{"formula": "hexagonal Sc4InC2S(11-20) slab", "sg": "P-6m2", "case": "slab thickness = 6.7 Å", "xc": "r2SCAN", "surface formation energy [J/m²]": 1.53}
{"formula": "trigonal FeSeF", "sg": "P3m1", "xc": "LDA", "magnetic moment per atom [μB/atom]": 0.99}
{"formula": "orthorhombic LiCe2O3H(100) slab", "sg": "Immm", "case": "slab thickness = 3.4 Å", "xc": "PBEsol", "work function [eV]": 2.08}
{"formula": "rhombohedral NaF3", "sg": "R-3m", "xc": "HSE06", "formation energy per atom [eV/atom]": -1.30}
{"formula": "hexagonal InGaSTe", "sg": "P-6m2", "case": "neutral point defect Te_S, simulation box of 32 atoms", "xc": "HSE06+D3(BJ)", "calculated widest DOS gap near the Fermi level E_F [eV]": 0.262, "calculated E_LUMO − E_HOMO [eV]": 0.262}
{"formula": "tetragonal Ti4IrCo", "sg": "P4/mmm", "xc": "HSE06", "remark": "doubtful: it includes the strain energy of another functional's geometry", "formation energy per atom [eV/atom]": -0.58}
{"formula": "tetragonal MnFe7", "sg": "I4/mmm", "xc": "MEAM (force field)", "volume [A^3/atom]": 11.8}
{"formula": "hexagonal Nb2IrCo3", "sg": "P63/mmc", "xc": "r2SCAN+rVV10", "volume [A^3/atom]": 13.2}
{"formula": "cubic BaSr3O4", "sg": "Pm-3m", "case": "point defect As_O (next to 6 Sr), 1 of 16 replaced", "xc": "MACE-MPA-0+D3(BJ) (machine-learned potential)", "substitution energy E_sub [eV]": 5.50}
{"formula": "Pd3Au3Ag3In4Sn2", "sg": "R3", "xc": "r2SCAN+SOC", "remark": "doubtful: it includes the strain energy of another functional's geometry", "formation energy per atom [eV/atom]": -0.22}
{"formula": "trigonal RbMgCrF6", "sg": "P312", "xc": "PBEsol+U", "magnetic moment per atom [μB/atom]": 0.33}
{"formula": "tetragonal BaAg3Sn", "sg": "I4mm", "case": "point defect Cu_Ag (5-fold site), 1 of 15 replaced", "xc": "PET-OMat-S (machine-learned potential)", "substitution energy E_sub [eV]": 0.27}
{"formula": "rhombohedral Zr4P3S", "sg": "R-3m", "case": "neutral point defect v_P (site 2 of 2), simulation box of 32 atoms", "xc": "PBEsol", "density of states within about 0.4 eV of the Fermi energy [states/eV per atom]": 0.515}
{"formula": "triclinic Pd4PtNiGe3", "sg": "P1", "case": "neutral point defect v_Ge (site 1 of 3), 27-atom cell, chemical potentials of the pure elements", "xc": "HSE06", "remark": "doubtful: it includes the strain energy of another functional's geometry", "E_f [eV]": 2.81}
{"formula": "monoclinic SrTeF6(100) slab", "sg": "C2/m", "case": "slab thickness = 8.9 Å", "xc": "r2SCAN", "surface formation energy [J/m²]": 0.10}
{"formula": "hexagonal LaNiBi", "sg": "P63/mmc", "case": "point defect Pb_Bi, 1 of 12 replaced", "xc": "HSE06", "substitution energy E_sub [eV]": 0.83}